Computed values

crystal & space group & theory & mean atomic volume [Å^3/atom] \\
\hline
Sr$_2$LuAsO$_6$ & #225 & BLYP & 13.5 \\
Hf$_4$Al$_2$CN & #164 & PBEsol & 15.8 \\